According to r²SCAN, averaged at 300 K, AgBiSCl₂ (Cmcm) has a mean hole mass of 1.284 mₑ.
At the r²SCAN, averaged at 300 K level, NaCrSnS₄ (Pm) shows a mean hole mass of 1.16 mₑ.
At the r²SCAN, averaged at 300 K level, NaMnBi (P4/nmm) shows a mean hole mass of 0.49 mₑ.
At the r²SCAN, averaged at 300 K level, FeSe (P4/nmm) shows a mean hole mass of 2.10 mₑ.
At the a calculation of effective masses (r²SCAN on HSE06's structure, without spin-orbit coupling) level, Zn₂SiO₄ (I-42m) shows a mean hole mass of 2.09 mₑ, a density-of-states mass of the electrons of 0.37 mₑ, an electron mass in the lightest direction of 0.37 mₑ, an electron mass in the heaviest direction of 0.38 mₑ, an electrons' distance to the next band at their edge of 4.23 eV and a density-of-states mass of the holes of 3.31 mₑ.
According to a calculation of effective masses (r²SCAN on HSE06's structure, without spin-orbit coupling), BaLa₂Sn₃O₁₀ (P4/mmm) has a mean hole mass of 4.32 mₑ, a density-of-states mass of the electrons of 0.29 mₑ, an electron mass in the lightest direction of 0.29 mₑ, an electron mass in the heaviest direction of 0.32 mₑ, an electrons' distance to the next band at their edge of 1.13 eV and a density-of-states mass of the holes of 12.58 mₑ.
According to r²SCAN+rVV10, averaged at 300 K, Ga₃AsTe₂Br₂ (P3m1) has a mean hole mass of 1.00 mₑ.
According to r²SCAN+rVV10, averaged at 300 K, 6H-PbI₂ has a mean hole mass of 1.15 mₑ.
According to r²SCAN+rVV10, averaged at 300 K, K₂PdCl₄ (P4/mmm) has a mean hole mass of 2.94 mₑ.
According to r²SCAN+rVV10, averaged at 300 K, Mg₂SbI (R-3m) has a mean hole mass of 0.52 mₑ.
According to r²SCAN+rVV10, averaged at 300 K, Ba₃PbSe₄ (Pm-3m) has a mean hole mass of 0.40 mₑ.
At the r²SCAN, averaged at 300 K level, trirutile-type Al₂TeO₆ shows a mean hole mass of 1.38 mₑ.
At the r²SCAN, averaged at 300 K level, Zn₄Sb₂O₉ (P-3c1) shows a mean hole mass of 1.66 mₑ.
According to r²SCAN, without spin-orbit coupling, averaged at 300 K, LiCaAs (Pnma) has a mean hole mass of 0.44 mₑ.
At the r²SCAN+rVV10, averaged at 300 K level, CuCd₂I₅ (Cmcm) shows a mean hole mass of 1.67 mₑ.
According to r²SCAN, averaged at 300 K, ScSbO4 (P2/c) has a mean hole mass of 3.04 mₑ.
At the r²SCAN+rVV10, averaged at 300 K level, MgZn₂As₂ (P-3m1) shows a mean hole mass of 0.75 mₑ.
At the r²SCAN+rVV10, averaged at 300 K level, HfZrSeS₅ (Pm) shows a mean hole mass of 1.46 mₑ.
According to r²SCAN+rVV10, averaged at 300 K, ScOCl (Pmmn) has a mean hole mass of 2.02 mₑ.
According to r²SCAN+D4, averaged at 300 K, LuHgSI (Pmmn) has a mean hole mass of 1.21 mₑ.
According to r²SCAN, averaged at 300 K, ThMn₂SiAs₄ (I-42m) has a mean hole mass of 0.62 mₑ.
According to r²SCAN, averaged at 300 K, BeGa2O4 (Fd-3m) has a mean hole mass of 3.50 mₑ.
At the a calculation of effective masses (r²SCAN on HSE06's structure, without spin-orbit coupling) level, YSnSbO₆ (P312) shows a mean hole mass of 5.76 mₑ, a density-of-states mass of the electrons of 0.40 mₑ, an electron mass in the lightest direction of 0.38 mₑ, an electron mass in the heaviest direction of 0.47 mₑ, an electrons' distance to the next band at their edge of 3.19 eV and a density-of-states mass of the holes of 14.26 mₑ.
According to r²SCAN+rVV10, averaged at 300 K, RbAu₃Se₂ (P-3m1) has a mean hole mass of 0.48 mₑ.
At the r²SCAN, averaged at 300 K level, scheelite-type YVO4 (I41/a) shows a mean hole mass of 3.05 mₑ.
According to a calculation of effective masses (r²SCAN on HSE06's structure, without spin-orbit coupling), O3-NaScO2 (R-3m) has a mean hole mass of 1.79 mₑ, a density-of-states mass of the electrons of 2.78 mₑ, an electron mass in the lightest direction of 1.07 mₑ, an electron mass in the heaviest direction of 1.74 mₑ, an electrons' distance to the next band at their edge of 2.12 eV and a density-of-states mass of the holes of 4.12 mₑ.
According to r²SCAN+rVV10, averaged at 300 K, Cs₂BiInBr₆ (I4/m) has a mean hole mass of 0.13 mₑ.
At the r²SCAN+rVV10, averaged at 300 K level, CsCu₂Cl₃ (Cmcm) shows a mean hole mass of 5.92 mₑ.
At the r²SCAN+rVV10, averaged at 300 K level, Ag₂CdTeI₂ (Imm2) shows a mean hole mass of 0.81 mₑ.
At the r²SCAN, averaged at 300 K level, SrPbS₂ (I4₁/amd) shows a mean hole mass of 0.37 mₑ.
According to r²SCAN, averaged at 300 K, LuInGa₂O₆ (P31m) has a mean hole mass of 5.69 mₑ.
According to a calculation of effective masses (r²SCAN on HSE06+D3's structure, without spin-orbit coupling), InSeCl (Pmmn) has a mean hole mass of 0.64 mₑ, a density-of-states mass of the electrons of 0.69 mₑ, an electron mass in the lightest direction of 0.40 mₑ, an electron mass in the heaviest direction of 0.67 mₑ, an electrons' distance to the next band at their edge of 0.25 eV and a density-of-states mass of the holes of 1.88 mₑ.